Computed values

Within r²SCAN, IrRuMoO$_6$ (P-3m1, #164) is found to have a DOS within ~0.4 eV of E$_F$ of 0.262 states/eV per atom, a spin polarisation near the Fermi level of -6.60 % and a maximum atom-resolved spin moment of 1.781 Bohr magnetons.
RhIrSrO$_6$ (P-31m, #162) was studied in GGA-PBEsol, where its DOS within ~0.4 eV of E$_F$ equals 0.730 states/eV per atom, its spin polarisation near the Fermi level equals 3.57 % and its maximum atom-resolved spin moment equals 0.292 Bohr magnetons.
Within WC, CuAu$_2$ (Cmmm, #65) is found to have a DOS within ~0.4 eV of E$_F$ of 0.286 states/eV per atom.
Al$_3$In$_3$P$_5$Sb (P3m1, #156) ((10-10) biaxial strain, ε$_∥$ = +3%, ε$_⊥$ = 0) was studied in TM, where its DOS within ~0.4 eV of E$_F$ equals 0.096 states/eV per atom.
Within r²SCAN, Ga$_2$SbPAs$_2$ (P3m1, #156) (in the unit cell of Ga$_2$AlPAs$_2$) is found to have a DOS within ~0.4 eV of E$_F$ of 0.217 states/eV per atom.
Within r²SCAN, PbPt$_6$Ta (Amm2, #38) (+1% (100) biaxial strain) is found to have a DOS within ~0.4 eV of E$_F$ of 0.495 states/eV per atom, an elastic strain energy of 2.180 meV atom⁻¹ and an average in-plane stress (tensile positive) of 2.079 GPa.
Al$_3$Co$_2$Fe (P4/mmm, #123) was studied in HISS, where its DOS within ~0.4 eV of E$_F$ equals 0.158 states/eV per atom, its spin polarisation near the Fermi level equals -20.21 % and its maximum atom-resolved spin moment equals 0.605 Bohr magnetons.
Within LDA, TaMo3S5Te3 (P3m1) is found to have a DOS within ~0.4 eV of E$_F$ of 0.230 states/eV per atom.
FeGa (P4/mmm, #123) (in the unit cell of PtFe) was studied in LDA, where its DOS within ~0.4 eV of E$_F$ equals 1.689 states/eV per atom and its maximum atom-resolved spin moment equals 1.375 Bohr magnetons.
Within r²SCAN, Pt$_2$Co$_6$SiGe$_3$ (P3m1, #156) is found to have a DOS within ~0.4 eV of E$_F$ of 0.722 states/eV per atom, a spin polarisation near the Fermi level of -36.86 % and a maximum atom-resolved spin moment of 1.334 Bohr magnetons.
Ni$_3$MnHf$_2$ (R-3m, #166) (magnetic configuration: parallel) was studied in GGA-PBEsol, where its DOS within ~0.4 eV of E$_F$ equals 0.887 states/eV per atom, its spin polarisation near the Fermi level equals -25.96 % and its maximum atom-resolved spin moment equals 2.256 Bohr magnetons.
Within r²SCAN, In$_6$P$_3$NSb$_2$ (P3m1, #156) is found to have a DOS within ~0.4 eV of E$_F$ of 0.090 states/eV per atom.